First-principles data

Q: What does TM give for ordered Al0.5In1.5Ge2O7 (space group R-3m, #166) (remark: doubtful: the cell and its end members may not have kept one structure)?
A: The mixing enthalpy with respect to Fd-3m In2Ge2O7 and Fd-3m Al2Ge2O7 is -6.441 meV/atom.